Calculated properties

Crystal & Case & Theory & Remark & Result \\
\hline
an O vacancy with added N near the interface of amorphous Al2O3 on amorphous InGaZn4O7 & 2.2 Å into the amorphous InGaZn4O7 from interface 1 & hybrid DFT (HSE06) & one site in one model; this method missed its lab check & isotropic N-14 hyperfine coupling of the atom with the most spin (charge state +1) 20.4 MHz \\
oxygen vacancy with incorporated nitrogen near the interface between amorphous Al2O3 and the amorphous In3GaZn2O8 beneath it & 0.4 Å from interface 2 on the amorphous Al2O3 side & hybrid DFT (HSE06) & one site in one model; this method missed its lab check & isotropic N-14 hyperfine coupling of the atom with the most spin (charge state +4) 43.0 MHz \\
Ga vacancy near the interface of Al2O3 on GaN(0001) & depth 6.1 Å in GaN, interface 1 = Ga-polar (0001) GaN meeting Al2O3, 4 N nearest neighbours & hybrid DFT (HSE06) & one site in one model; the defect moves or rebonds away from this site; this method missed its lab check & isotropic N-14 hyperfine coupling of the atom with the most spin (charge state +2) 54.1 MHz \\
near-interface N dangling bond back-bonded to two Si and one Ga for Si3N4 on polar Al0.25Ga0.75N faces & 1.4 Å into the amorphous Si3N4 from interface 1, the metal face, (0001), of Al0.25Ga0.75N against Si3N4 & hybrid DFT (HSE06) & one site in one model; this method missed its lab check & isotropic N-14 hyperfine coupling of the atom with the most spin (charge state 0) 34.4 MHz \\
oxygen vacancy with incorporated nitrogen near the interface between amorphous SiO2 and the amorphous InGaZnO4 beneath it & 6.4 Å from interface 1 on the amorphous InGaZnO4 side & hybrid DFT (HSE06) & one site in one model; this method missed its lab check & isotropic N-14 hyperfine coupling of the atom with the most spin (charge state +4) 45.0 MHz \\
an O vacancy with added N near the interface of amorphous HfO2 on amorphous InGaZn4O7 & 1.0 Å into the amorphous HfO2 from interface 1 & hybrid DFT (HSE06) & one site in one model; this method missed its lab check & isotropic N-14 hyperfine coupling of the atom with the most spin (charge state +3) 16.6 MHz \\
oxygen vacancy with incorporated nitrogen near the interface between amorphous HfO2 and the amorphous InGa3Zn2O8 beneath it & 1.0 Å from interface 1 on the amorphous HfO2 side & hybrid DFT (HSE06) & one site in one model; this method missed its lab check & isotropic N-14 hyperfine coupling of the atom with the most spin (charge state 0) 20.7 MHz \\
an O vacancy with added N near the interface of amorphous Al2O3 on amorphous InGaZnO4 & 1.4 Å into the amorphous Al2O3 from interface 2 & hybrid DFT (HSE06) & one site in one model; this method missed its lab check & isotropic N-14 hyperfine coupling of the atom with the most spin (charge state +2) 33.0 MHz \\
an O vacancy with added N near the interface of amorphous HfO2 on amorphous In3GaZn2O8 & 0.5 Å into the amorphous In3GaZn2O8 from interface 1 & hybrid DFT (HSE06) & one site in one model; this method missed its lab check & isotropic N-14 hyperfine coupling of the atom with the most spin (charge state +3) 25.9 MHz \\
an O vacancy with 2 N in place of 2 O beside it near the interface of amorphous HfO2 on amorphous In2O3 & 0.6 Å into the amorphous In2O3 from interface 1 & hybrid DFT (HSE06) & one site in one model; this method missed its lab check & isotropic N-14 hyperfine coupling of the atom with the most spin (charge state +1) 31.3 MHz \\
C dangling bond (backed by three C, a C on a Si site of the top layer) with N in place of the C near the interface of SiO2 on the polar faces of 4H-SiC (model 4) & 1.1 Å from the SiO2/4H-SiC(0001) Si-face interface (interface 1), on the 4H-SiC side & hybrid DFT (HSE06) & one site in one model; this method missed its lab check & isotropic N-14 hyperfine coupling of the atom with the most spin (charge state +1) 50.9 MHz \\